Calculated properties

Formula, Symmetry, Functional, Result
cubic CaCu3Ni2W2O12, Pn-3, r2SCAN meta-GGA, highest magnetic moment on any atom 1.65 μ_B; μ0M 0.00 T; min(E_non-FM) − EFM -5 meV per magnetic atom
Co4Ni3B3, P63mc, r2SCAN meta-GGA, G 89 GPa; E-modulus 236 GPa
orthorhombic PdTiO2 (palladium titanium oxide), Pmma, r2SCAN+U+rVV10, formation energy per atom -2.37 eV atom⁻¹
Ba3RhAs3, P63, r2SCAN meta-GGA, total magnetic moment per atom 0.00 μ_B/atom